low-density a-InGaZnO₄ model with ρ = 5.53 g·cm⁻³, Zn atom (bonded to 5 O; 3.21 Å from the defect) at an O vacancy holding two H (charge 0; as two H on metals; the missing O was bonded to 2 In and 1 Zn; nearest metals In at 2.0 Å, Zn at 2.1 Å, In at 2.1 Å, Zn at 3.6 Å and Zn at 3.6 Å) / r2SCAN (remark: not checked against measurements; a learned potential made the glass; with the core hole its sign may differ) / Zn 1s binding energy shift in the initial-state approximation, relative to the Zn mean in the pristine film 0.21 eV / Zn 1s binding energy shift in the initial-state approximation, relative to the same atom without the defect 0.21 eV